Calculated properties

Formula	Space group	System	Method	Remark	Result
NiCl2 + SiH2Cl2 → Ni(SiHCl2)Cl + HCl silylation transition state in the gas phase	-	triplet path	ωB97X-D3(BJ)	-	d(H–Cl) of the forming bond 1.47 Å; Mayer bond index for the forming H-Cl bond 0.54
aqueous conversion of [Cr(C2H6NO)(H2O)4]²⁺ (octahedral, quartet, ligand bound by 1 alcohol O and 1 amine N) to [Cr(C2H7NO)(OH)(H2O)4]²⁺ (octahedral, quartet, ligand bound by 1 alcohol O, protonated at amine N)	-	balanced by liquid water; ligand, in any protonation state: ethanolamine	ωB97M-V/SMD//B3LYP-D4 with 12 explicit outer waters and a learned potential's vibrations	not checked against measurements; unsure by about 10 kJ/mol	change in standard Gibbs free energy at 25 °C 17.0 kJ/mol
Si(100)-(2×1):I with one I on each dimer atom	-	etch step (*Si)2(*SiI)SiI → the surface without it + SiI2(g) (SiI2 leaving, with its neighbour's I), 1.18 nm² cell	HSE06-D3(BJ)//r²SCAN+rVV10	r2SCAN+rVV10 missed its lab check on barriers; for the first to leave a perfect terrace; includes the strain of a crowded layer; the saddle may be that of another motion	reaction barrier 4.56 eV
amorphous InGaZnO4 with 6.9 OH per nm²	-	reaction O-SiMe2(NMe2)* + H2O → O-SiMe2(OH)* + HNMe2 (co-reactant's ligand exchange; following O-H* + SiMe2(NMe2)2 → O-SiMe2(NMe2)* + HNMe2; the grafted Si is bonded to one O of the surface), 1.16 nm² cell	transition-state theory on RPBE//r²SCAN+rVV10	r2SCAN+rVV10 missed its lab check on barriers; a higher saddle may lie on the way; one patch of a glass that a learned potential made	log10 of the pseudo-first-order rate constant (s⁻¹) for reaction of a free site with the gas at 1 Torr and 100 °C -11.2; log10 of the pseudo-first-order rate constant (s⁻¹) for reaction of a free site with the gas at 1 Torr and 200 °C -8.6; log10 of the pseudo-first-order rate constant (s⁻¹) for reaction of a free site with the gas at 1 Torr and 300 °C -6.8; log10 of the pseudo-first-order rate constant (s⁻¹) for reaction of a free site with the gas at 1 Torr and 400 °C -5.6
Li at the Σ5 (210)[001] symmetric tilt grain boundary in bcc Mo	-	substituting on the most compressed Mo site, one solute atom per 0.89 nm²	DFT-r2SCAN	this method missed its lab check	segregation energy ΔE_seg from a bulk Mo substitutional site (negative if bound) -0.41 eV
diamond-cubic Ge	Fd-3m	N on Ge's site next to interstitial O, at the measured lattice, charge 0, spin 1/2, about C1 symmetry, nucleus: Ge with 3 Ge at 2.45 Å, with the most spin	r²SCAN on HSE06 geometries	the isotropic part lacks core polarization	isotropic ⁷³Ge hyperfine constant -173 MHz; anisotropic ⁷³Ge hyperfine coupling constant b (A∥ = a + 2b) -21.9 MHz
tetragonal WSi2 (tungsten silicide)	I4/mmm, #139	fluorine diffusing interstitially, at the highest saddle for diffusion in three dimensions, F next to 2 Si and 2 W	DFT-r2SCAN	-	d_min(F-Si) 1.91 Å; d_min(F-W) 2.09 Å; F offset from the nearest ideal Si position 1.52 Å; jump length λ of the fluorine atom 1.82 Å
4H-SiC	P6_3mc, #186	silver on the silicon site (AgSi), 4H polytype, charge 0, spin 3/2, on the hexagonal site of Si, about C3v symmetry, nucleus: Si with 4 C at 1.85 to 1.88 Å, 3.12 Å from the atom with the most spin, mean of 3 alike	r²SCAN on HSE06 geometries	-	net spin within the atom's Voronoi cell 0.010 electrons
hydroxylated β-Ga2O3(010), with 5.8 terminal OH and 5.8 bridging OH per nm²	-	reaction O-Ga(NMe2)2* + H2O → O-Ga(NMe2)(OH)* + HNMe2 (co-reactant's ligand exchange; following O-H* + Ga(NMe2)3 → O-Ga(NMe2)2* + HNMe2; the grafted Ga is bonded to one O and one OH of the surface), 1.37 nm² cell	r²SCAN+rVV10	other bonds change too	ΔE_ZPE of the overall reaction, from separated reactants to separated products 0.09 eV
α-cristobalite SiO2(101) with 4.9 single silanols per nm²	-	reaction O-TaCl4* + H2 → O-TaHCl3* + HCl (co-reactant's ligand exchange; following O-H* + TaCl5 → O-TaCl4* + HCl; the grafted Ta is bonded to one O and one OH of the surface), 1.63 nm² cell	r²SCAN+rVV10	charges from the smooth valence density	QTAIM charge on the reacting Ta atom at the transition state 2.54 e; QTAIM charge on the reacting Cl atom at the transition state -0.40 e
hexagonal La2O3	P-3m1, #164	zirconium–vacancy defect pair (ZrLa–VO), charge +1, on the O site with 6 La at 2.73 Å, atom: O with 1 Zr at 2.05 Å and 3 La at 2.43 to 2.47 Å, 2.1 Å from the defect	PBEsol ΔSCF on r²SCAN geometries	such values missed their lab check	O 1s binding energy shift with respect to the corresponding site in the pristine bulk 0.45 eV; ΔEB(O 1s) relative to the perfect-crystal O site average 0.58 eV
O-covered ZrN(100) at a coverage of 2.4 O atoms/nm², starting from the clean surface	-	removal of one surface atom as ZrO2(g), 0.84 nm² cell	rev-vdW-DF2//r²SCAN+rVV10	not checked against measurements; a rebuilt layer, which a real surface needn't reach; an upper bound	energy cost of removal at the easiest site found, with any ligands abstracted from the surface 6.63 eV